- atomic Si on Ru(0001): rev-vdW-DF2 (remark: this method missed its lab check) formation energy referenced to gas-phase SiH$_4$ and H$_2$ -1.25 eV
- a-In-Ga-Zn-O (In:Ga:Zn = 1:1:2) containing an O_i defect, peroxide configuration when the defect charge is 0, one O coordinated by Ga (1.94 Å) and two Zn (1.98, 2.24 Å), the other by two Zn (2.09, 2.22 Å), Fermi energy at the conduction band edge, relative to ½O$_2$: DFT (r2SCAN) (remark: a learned potential made the glass; not checked against measurements, and a related check on crystals missed; a single hole may be bound too weakly; one site in one model) defect formation energy, q = -1 -0.27 eV